{"formula": "wurtzite AlN", "case": "S-Zn pair (SN–ZnAl), charge +1, spin 1/2, about Cs symmetry, nucleus: Al with 4 N at 1.89 Å, 2.87 Å from the atom with the most spin", "xc": "r²SCAN on HSE06 geometries", "aluminum-27 nuclear quadrupole coupling eQV_zz/h [MHz]": 1.19, "net spin within the atom's Voronoi cell [electrons]": -0.003}